rhombohedral Sr3YRhO6 (R-3c), manganese substitutional on rhodium (Mn_Rh), 1 of 4 replaced | HSE | a-axis lattice constant 9.775 angstrom | c lattice constant 11.31 angstrom | average nearest-neighbor distance at the 6-coordinate dopant site 2.050 angstrom | change in average atomic volume 0.216 %
rhombohedral MnFe3Si4 (R3), chromium substitutional on iron (Cr_Fe), 1 of 12 replaced | GGA-PBEsol | a-axis lattice constant 6.259 angstrom | c lattice constant 7.672 angstrom | average nearest-neighbor distance at the 13-coordinate dopant site 2.546 angstrom | change in average atomic volume 0.691 %
orthorhombic TlCdZrF7 (Cmcm), indium substitutional on cadmium (In_Cd), 1 of 4 replaced | HSE | a-axis lattice constant 6.895 angstrom | unit cell dimension b 11.29 angstrom | c lattice constant 8.591 angstrom | average nearest-neighbor distance at the 7-coordinate dopant site 2.347 angstrom | change in average atomic volume 1.416 %
cubic Rb2IrF6 (Fm-3m) | r²SCAN | a-axis lattice constant 8.551 angstrom
cubic MgScZrIr (F-43m), titanium substitutional on scandium (Ti_Sc), 12.5% Ti-doped | r²SCAN | a-axis lattice constant 6.681 angstrom | average nearest-neighbor distance at the 8-coordinate dopant site 2.816 angstrom | change in average atomic volume -0.814 %
tetragonal RuIr3 (I4/mmm), cobalt substitutional on ruthenium (Co_Ru), 1 of 8 replaced | r²SCAN | a-axis lattice constant 3.821 angstrom | c lattice constant 7.646 angstrom | average nearest-neighbor distance at the 12-coordinate dopant site 2.701 angstrom | change in average atomic volume -0.414 %
monoclinic HfSeTe (C2/m), sulfur substitutional on selenium (S_Se), 1 of 12 replaced | r²SCAN+D3(BJ) | a-axis lattice constant 14.49 angstrom | unit cell dimension b 3.865 angstrom | c lattice constant 6.671 angstrom | average nearest-neighbor distance at the 3-coordinate dopant site 2.533 angstrom | change in average atomic volume -0.317 %
LaBiAl2O6 (R3), Ti substituting for Bi, 1 in 4 | r²SCAN | a-axis lattice constant 5.341 angstrom | c lattice constant 13.15 angstrom | change in average atomic volume -1.164 %
hexagonal NbB2, nitrogen substitutional on boron (N_B), 1 of 16 replaced | r²SCAN | a-axis lattice constant 3.084 angstrom | c lattice constant 3.380 angstrom | average nearest-neighbor distance at the 3-coordinate dopant site 1.736 angstrom | change in average atomic volume 0.534 %
filled skutterudite SrRu4Sb12, gallium substitutional on antimony (Ga_Sb), 1 of 24 replaced | r²SCAN | a-axis lattice constant 9.373 angstrom | change in average atomic volume 0.545 %
tetragonal AgInS2 | r²SCAN | a-axis lattice constant 5.894 angstrom | c lattice constant 11.32 angstrom; vs experimental value: a = 5.88, c = 11.2 Å (chalcopyrite)
monoclinic MgBiS2Br (C2/m) | HSE | a-axis lattice constant 12.77 angstrom | unit cell dimension b 3.920 angstrom | c lattice constant 9.627 angstrom | crystallographic density D_x 5.200 g/cm³ | mean nearest-neighbour distance 2.587 angstrom | conventional-cell β 91.56 °
triclinic In2Al8As5Sb5 (P1), tin substitutional on indium (Sn_In) (next to 3 As and 1 Sb), 1 of 4 replaced | r²SCAN | a-axis lattice constant 4.271 angstrom | unit cell dimension b 7.371 angstrom | c lattice constant 17.49 angstrom | change in average atomic volume 0.488 %
stannite Cu2HgSiTe4 (I-42m), Zn substituting for Si, 1 in 4 | r²SCAN | a-axis lattice constant 6.118 angstrom | c lattice constant 11.99 angstrom | average nearest-neighbor distance at the 4-coordinate dopant site 2.609 angstrom | change in average atomic volume 0.100 %
tetragonal Mg2Rh2Si (P4/mbm) | r²SCAN | a-axis lattice constant 6.086 angstrom | c lattice constant 4.302 angstrom
orthorhombic Rb2SnTe5 (Fmmm), antimony substitutional on tellurium (Sb_Te) (6-fold site), 1 of 20 replaced | r²SCAN (remark: doubtful: the k-mesh, or the interpolation on it, may be too coarse) | a-axis lattice constant 12.36 angstrom | unit cell dimension b 12.73 angstrom
Mg3ZnO4 (Imm2) | HSE | a-axis lattice constant 3.479 angstrom | unit cell dimension b 8.478 angstrom | c lattice constant 6.014 angstrom
orthorhombic CoNiGe4 (Fmmm) | r²SCAN | a-axis lattice constant 8.134 angstrom | unit cell dimension b 8.134 angstrom | c lattice constant 10.20 angstrom
HfPt4S2Se8 (P-3m1), P substituting for Se (site 1 of 4), 3.12% P | r²SCAN+D3(BJ) | a-axis lattice constant 3.690 angstrom | c lattice constant 26.94 angstrom | average nearest-neighbor distance at the 3-coordinate dopant site 2.536 angstrom | change in average atomic volume -1.569 %
orthorhombic Ba3Pb5 (Cmcm), silver substitutional on lead (Ag_Pb) (11-fold site), 1 of 20 replaced | r²SCAN | a-axis lattice constant 11.24 angstrom | unit cell dimension b 9.220 angstrom | c lattice constant 11.48 angstrom | average nearest-neighbor distance at the 11-coordinate dopant site 3.579 angstrom | change in average atomic volume -0.565 %
triclinic SnSi6C4Ge3 (P1) | r²SCAN | a-axis lattice constant 3.479 angstrom | unit cell dimension b 3.479 angstrom | c lattice constant 20.61 angstrom
cubic V3Si, chromium substitutional on vanadium (Cr_V), 8.33% Cr-doped | r²SCAN | a-axis lattice constant 4.659 angstrom | change in average atomic volume -1.184 %
double perovskite Sr2AlTaO6 (Fm-3m), bismuth substitutional on tantalum (Bi_Ta), 1 of 4 replaced | GGA-PBEsol | a-axis lattice constant 7.806 angstrom | average nearest-neighbor distance at the 6-coordinate dopant site 2.069 angstrom | change in average atomic volume 1.416 %
La2NiAl4Ge2 (I4/mmm) | r²SCAN | a-axis lattice constant 4.262 angstrom | c lattice constant 19.98 angstrom | crystallographic density D_x 5.396 g/cm³ | mean nearest-neighbour distance 2.684 angstrom | minimum nearest-neighbour distance 2.490 angstrom